{"formula": "β-Si3N4(0001) with 6.0 NH2 and 6.0 NH per nm²", "case": "band of the symmetric N-C stretch of CH3 bonded to N (mixed with the rock of CH3 bonded to N; one mode per cell) at the reacting site after the step N-H* + SiMe2(NMe2)2 → N-SiMe2(NMe2)* + HNMe2, 1.5 nm² cell", "xc": "PBEsol", "remark": "the product may have lower forms", "mean length of the bonds involved in the stretch [angstrom]": 1.448}
{"formula": "low-cristobalite SiO2(101) (single-silanol coverage: 4.9 nm⁻²)", "case": "band of the Hf-O stretch of OH bonded to Hf (mixed with the motion of the slab's own bonds; the highest in wavenumber of 3 such; one mode per cell) at the reacting site before the step Hf-O-H* + HfCl4 → Hf-O-HfCl3* + HCl (earlier: HfCl4 binds at O-H and loses Cl as HCl, then H2O replaces the grafted group's Cl with OH, releasing HCl (three times)), 1.6 nm² cell", "xc": "rev-vdW-DF2", "mean length of the bonds involved in the stretch [angstrom]": 1.925}
{"formula": "hydroxylated monoclinic HfO2(-111), with 2.3 terminal OH and 2.3 bridging OH per nm²", "case": "band of the O-H stretch of OH bonded to Hf (one mode per cell) at the reacting site after the step (O)2HfCl2* + H2O → (O)2HfCl(OH)* + HCl (earlier: HfCl4 binds at O-H and loses Cl as HCl, then the grafted group loses Cl as HCl to another O-H), 1.3 nm² cell", "xc": "rev-vdW-DF2", "remark": "the product may have lower forms", "mean length of the bonds involved in the stretch [angstrom]": 0.972}
{"formula": "Si(100)-(2×1), with one H on each dimer atom", "case": "band of the antisymmetric Mo-Cl stretch of Cl bonded to Mo (the lower in wavenumber of 2 such; one mode per cell) at the reacting site after the step Si-H* + MoCl5 → Si-MoCl4* + HCl, 1.2 nm² cell", "xc": "PBEsol", "remark": "the product may have lower forms", "mean length of the bonds involved in the stretch [angstrom]": 2.289}
{"formula": "hydroxylated MgO(111), with 13.1 bridging OH per nm²", "case": "band of the symmetric Si-C stretch of CH3 bonded to Si (one mode per cell) at the reacting site after the step O-H* + SiMe3(NMe2) → O-SiMe3* + HNMe2, 0.9 nm² cell", "xc": "rev-vdW-DF2", "remark": "the product may have lower forms", "mean length of the bonds involved in the stretch [angstrom]": 1.902}
{"formula": "AlN(10-10) passivated with one NH2 group on every outermost Al and one H atom on every outermost N", "case": "band of the antisymmetric N-H stretch of weakly hydrogen-bonded NH2 bonded to Al and Hf (one mode per cell) at the reacting site after the step N-H* + Hf(NEtMe)4 → N-Hf(NEtMe)3* + HNEtMe, 0.9 nm² cell", "xc": "rev-vdW-DF2", "remark": "the product may have lower forms", "mean length of the bonds involved in the stretch [angstrom]": 1.033}
{"formula": "Ir(111), with a quarter layer of O in fcc hollows (2×2)", "case": "band of the antisymmetric Ir-O stretch of O bonded to three Ir (8 modes per cell), 1.0 nm² cell", "xc": "rev-vdW-DF2", "mean length of the bonds involved in the stretch [angstrom]": 2.052}
{"formula": "bare Ru(0001)", "case": "band of the Hf-Cl stretch of Cl bonded to Hf (one mode per cell) at the reacting site after the step HfCl4 → HfCl3* + Cl*, 1.0 nm² cell", "xc": "PBEsol", "remark": "the product may have lower forms", "mean length of the bonds involved in the stretch [angstrom]": 2.323}
{"formula": "H-terminated Ge(100)-(2×1) (one H per dimer atom)", "case": "band of the symmetric Mo-O stretch of O bonded to Mo (one mode per cell) at the reacting site after the step Ge-H* + MoO2Cl2 → Ge-MoO2Cl* + HCl, 1.3 nm² cell", "xc": "r2SCAN+rVV10", "remark": "the product may have lower forms", "mean length of the bonds involved in the stretch [angstrom]": 1.685, "bond-projected interatomic force constant in Cartesian coordinates [eV/Å²]": 49.3}
{"formula": "hydroxylated (0001) surface of α-Al2O3 at a bridging OH coverage of 15.3 nm⁻²", "case": "band of the Al-O stretch of OH bonded to two Al (mixed with the bend of OH bonded to two Al; motion of the slab's own bonds; the higher in wavenumber of 2 such; one mode per cell) at the reacting site after the step O-H* + MoOCl4 → O-MoOCl3* + HCl, 1.4 nm² cell", "xc": "rev-vdW-DF2", "remark": "the product may have lower forms", "mean length of the bonds involved in the stretch [angstrom]": 1.789}
{"formula": "Si0.5Ge0.5(100)-(2×1), with one H on each dimer atom", "case": "band of the Ge-H stretch of GeH bonded to two Ge and Si (one mode per cell) at the reacting site before the step Si-H* + Hf(NMe2)4 → Si-Hf(NMe2)3* + HNMe2, 1.2 nm² cell", "xc": "rev-vdW-DF2", "remark": "one random arrangement of the alloy", "mean length of the bonds involved in the stretch [angstrom]": 1.556}